Simulation summary

DFT (PBEsol) predicts that orthorhombic TaWMo (space group Cmmm) has a volume of 16.1 Å³ per atom. DFT (PBE) predicts that W-site Ti in hexagonal ordered W0.5Mo0.5N (space group P63/mmc) (1 in 8) has a substitutional energy of -3.20 eV. PBE+D3(BJ) predicts that a neutral vacant I site (site 2 of 2) in trigonal ZnI2O6 (space group P3) (27-atom cell, from the pure elements) has a formation energy E_f of 7.17 eV. DFT (r2SCAN) gives rhombohedral CrF3 (space group R-3c) a calculated max. energy gap near E_F of 2.359 eV and a calculated energy gap between occupied and unoccupied states of 2.359 eV. DFT (r2SCAN) gives Mg2CdC3N6 (space group C2/m) a direction-averaged hole mass m_h (harmonic mean) of 1.033 m_e. SevenNet-l3i5 (machine-learned potential) gives the (110) surface of tetragonal K2HgO2 (space group I4/mmm) (8.3 Å film) a surface energy of 0.14 J/m^2. DFT (PBEsol) predicts that Se substituting for S in ZrSiS (space group Cmme) (under +1.6% of biaxial strain in the (110) plane, 1 in 8) has a substitutional energy of 0.51 eV. DFT (r2SCAN) predicts that rhombohedral Mg3GaAlO6 (space group R3m) has a calculated max. energy gap near E_F of 3.496 eV and a calculated energy gap between occupied and unoccupied states of 3.496 eV.